Computed values

crystal	case	functional	remark	result
otherwise H-passivated Si(001)-2×1 surface	reaction SnH4(g) → SnH3* + H* (dissociative adsorption) at the two atoms of one dimer (bare Si and bare Si), lateral cell area of 2.36 nm²	HSE06-D3(BJ)//r2SCAN+rVV10 with a ωB97M-V cluster correction	not checked against measurements	adsorption energy before reaction (negative if bound) -0.60 eV; reaction energy (from the separated reactants to the product) -2.79 eV
α-cristobalite SiO2(101) with 4.9 single silanols per nm²	reaction O-SiH(NMe2)2* + H2O → O-SiH(NMe2)(OH)* + HNMe2 (co-reactant's ligand exchange; following O-H* + SiH(NMe2)3 → O-SiH(NMe2)2* + HNMe2; the grafted Si is bonded to one O of the surface), 1.63 nm² cell	ωB97M-V//r2SCAN+rVV10 with a CCSD(T) cluster correction	not checked against measurements	adsorption energy before reaction (negative if bound) -0.71 eV